## monoclinic GaAlO3 in C2/m, No. 12, N-on-O substitution, Wyckoff 4i, x = 0.5, y = 0, z = 0.24, growth conditions giving the defect its lowest formation energy
r2SCAN with HSE06 band edges results
E_form at the VBM (q = +1): 0.92 eV
E_form at the VBM (q = 0): 2.19 eV
E_form at the VBM (q = -1): 5.33 eV

## CaMgSi2O6 in C2/c, No. 15, N-on-O substitution, 8f site at (0.15, 0.49, 0.43), most favorable growth conditions for the defect
r2SCAN with HSE06 band edges results
defect formation enthalpy with the Fermi energy at midgap: 1.73 eV

## type-I clathrate Ba4Si23, dilute solid solution of arsenic
DFT-r2SCAN results
remark: it replaces Ba
dissolution enthalpy under solute-saturated conditions: 0.76 eV
relaxation volume ΔV_rel: -11.4 Å³ per solute atom

## NaAlSiO4 in Pca21, interstitial H
r2SCAN with HSE06 band edges results
(+/-) level relative to the valence band maximum: 4.63 eV
(+/-) level's depth below the conduction band minimum: 1.89 eV